r²SCAN predicts that a La3CrS6(100) slab [Pnnm] (remark: may be polar) has an E_surf of 0.91 J m-2.
r2SCAN+rVV10 predicts that Cs2Ag2Cu2TaVTe8 [P21] has a bulk elastic modulus of 20 GPa.
r²SCAN predicts that Cu2GeO3 [Pnma] has a mass density of 6.08 g/cm3, an energy relative to competing phases of 105 meV atom⁻¹ and a cohesive energy of the solid of 4.43 eV/atom.
r2SCAN+rVV10 predicts that SrSn2S3 [Imm2] has a formation energy of -1.11 eV/atom.
HSE06, with r2SCAN's spin-orbit correction predicts that wurtzite AlAs [P63mc] (wavelength: 355, thickness: 2000, diameter: 50, bias: 3, gap: HSE06, bands: semilocal) has a calculated photodiode Eg of 2.28 eV.
r2SCAN+rVV10 gives NaGaTe2 [I4/mcm] a mass density of 5.10 g/cm3, an energy relative to competing phases of -3 meV atom⁻¹ and a cohesive energy of the solid of 3.00 eV/atom.
r²SCAN predicts that the (010) surface of TiSnF6 [Cc] has an E_surf of 0.16 J m-2.
HSE predicts that Ge3AsP [C2/m] has a formation energy of 0.03 eV/atom.
HSE predicts that K2Si2O5 [Pbcn] has a calculated Eg of 5.97 eV.
r²SCAN predicts that monazite-type CaSO4 has a mass density of 2.94 g/cm3, an energy relative to competing phases of 30 meV atom⁻¹ and a cohesive energy of the solid of 5.10 eV/atom. Measurements on CaSO4 (Cmcm) find a cohesive energy of 2887.8 kJ/mol (298.15 K, enthalpy of atomisation at 298 K). Measurements on CaSO4 (anhydrite, Cmcm) find a density of 2.98 g/cm³ (specific gravity).
r2SCAN+U gives Cs2VO3 [Cmcm] a total magnetic moment per atom of 0.00 Bohr magnetons per atom.
r²SCAN gives Ag2Cd2GaAlTe3Se3 [P1] a total magnetic moment per atom of 0.00 Bohr magnetons per atom.